First-principles data

1. NbAsO5 in #85, (100) facet, 6.6 Å film: r2SCAN+D3(BJ)-ATM+SOC (remark: doubtful: it includes the strain energy of another functional's geometry) surface energy per unit area 1.13 J/m2
2. EuRhSi3 in I4mm, (100) surface, 4.2 Å film: PBEsol surface energy per unit area 1.41 J/m2
3. MnRh2Ga in #225, (110) facet, 10.6 Å film: WC (remark: doubtful: it includes the strain energy of another functional's geometry) surface energy per unit area 2.12 J/m2
4. Ca3CuN2O in #123, (110) facet, 7.4 Å film: PBEsol surface energy per unit area 0.70 J/m2
5. Mo2PtPd6 in #12, (001) facet, 11.6 Å film: PBEsol surface energy per unit area 2.64 J/m2
6. In3Al2P5 in #8, (010) facet, 8.1 Å film: HSE06 surface energy per unit area 0.76 J/m2
7. TlInSe in #12, (100) facet, 10.8 Å film: LDA (remark: doubtful: it includes the strain energy of another functional's geometry) surface energy per unit area 0.36 J/m2
8. NiCu3 in P4/mmm, (110) surface, 8.8 Å film: r2SCAN surface energy per unit area 1.98 J/m2
9. HfNb2WN4 in #187, (11-20) facet, 7.4 Å film: r2SCAN+SOC (remark: doubtful: it includes the strain energy of another functional's geometry) surface energy per unit area 2.22 J/m2
10. Zr2ZnN in Cmcm, (100) surface, 8.1 Å film: HISS (remark: doubtful: it includes the strain energy of another functional's geometry) surface energy per unit area 2.27 J/m2
11. anticotunnite Mg2Si, (010) facet, 8.3 Å film: HSE06 (remark: doubtful: it includes the strain energy of another functional's geometry) surface energy per unit area 0.89 J/m2
12. Ca2ZrO4 in #55, (100) facet, 14.2 Å film: HSE06 surface energy per unit area 1.44 J/m2
13. In5P2AsSb2 in Imm2, (100) surface, 6.5 Å film: PBEsol surface energy per unit area 0.56 J/m2
14. PdAgZn2 in #225, (110) facet, 4.3 Å film: PBEsol surface energy per unit area 1.15 J/m2
15. V4InGaC2 in #187, (11-20) facet, 7.4 Å film: HSE06 (remark: doubtful: it includes the strain energy of another functional's geometry) surface energy per unit area 2.53 J/m2
16. marcasite-type NiSe2 in #58, (100) facet, 4.8 Å film: r2SCAN+rVV10 surface energy per unit area 0.98 J/m2
17. MoNi5 in Cmmm, (100) surface, 3.6 Å film: PBEsol surface energy per unit area 2.74 J/m2
18. YScIr in Pnma, (001) surface, 4.3 Å film: MACE-MPA-0 (machine-learned potential) surface energy per unit area 0.78 J/m2
19. TiCuGeSi in #129, (101) facet, 10.0 Å film: BEEF-vdW (remark: doubtful: it includes the strain energy of another functional's geometry) surface energy per unit area 1.78 J/m2
20. Cu2SiS3 in Cmc21, (110) surface, 16.3 Å film: PET-OMAD-S (machine-learned potential) surface energy per unit area 0.39 J/m2
21. TiNbMo2N4 in #187, (11-20) facet, 5.7 Å film: r2SCAN surface energy per unit area 2.53 J/m2
22. Y3Ru2Zn in #123, (110) facet, 4.8 Å film: r2SCAN surface energy per unit area 1.33 J/m2
23. AgCu9 in #65, (100) facet, 5.5 Å film: SevenNet-0 (machine-learned potential) surface energy per unit area 1.34 J/m2
24. La6NbO12 in #148, (10-11) facet, 13.2 Å film: MACE-MPA-0 (machine-learned potential) surface energy per unit area 0.96 J/m2
25. LaAl3O6 in #15, (001) facet, 8.2 Å film: HSE06 surface energy per unit area 1.63 J/m2
26. Sc6IrAs2 in P-62m, (10-10) surface, 19.0 Å film: PET-MAD-S 1.6 (machine-learned potential) surface energy per unit area 0.99 J/m2
27. Ba2CaReO6 in #87, (100) facet, 11.8 Å film: PBEsol surface energy per unit area 0.98 J/m2
28. InAl4Sb5 in I-4, (100) surface, 19.7 Å film: PBEsol surface energy per unit area 0.85 J/m2
29. Nb2W8Mo in #12, (100) facet, 15.6 Å film: HSE06 (remark: doubtful: it includes the strain energy of another functional's geometry) surface energy per unit area 3.69 J/m2
30. Ta3TiVC5 in #107, (110) facet, 8.7 Å film: PBEsol surface energy per unit area 1.70 J/m2
31. WMo2CrN4 in #187, (11-20) facet, 4.2 Å film: PET-OMat-S (machine-learned potential) surface energy per unit area 2.23 J/m2
32. CaAuAl2 in Cmcm, (001) surface, 10.5 Å film: PBEsol surface energy per unit area 1.44 J/m2